crystal, space group, case, functional, surface energy per unit area [J/m2]
W2N3, Cm, (011) surface, r2SCAN meta-GGA, 2.40
Y2Fe5Ni3B2, P6mm, (20-21) surface, r2SCAN meta-GGA, 2.25